DFT results

## the reaction Ir(MeCp)(chd)(g) + 41/3 O2(g) → Ir(s) + 12 CO2(g) + 25/6 H2(g) + 10/3 H2O(g), chd: 1,3-cyclohexadiene
RPBE//rev-vdW-DF2 results
remark: this method missed its lab check, putting depositions too far uphill
ΔE<sub>el</sub> for the reaction: -55.32 eV
Gibbs free energy change at 200 °C for gaseous reactants and products each at 1 bar: -58.37 eV
Gibbs free energy change at 300 °C for gaseous reactants and products each at 1 bar: -58.93 eV
Gibbs free energy change at 400 °C for gaseous reactants and products each at 1 bar: -59.50 eV